[r²SCAN] tetragonal Sc2NiAl (space group P4/mmm, tetragonal): ΔE_f = -0.50 eV atom⁻¹
[PET-OMAD-S (machine-learned potential)] V3Ag (space group Cmmm): ΔE_f = 0.13 eV atom⁻¹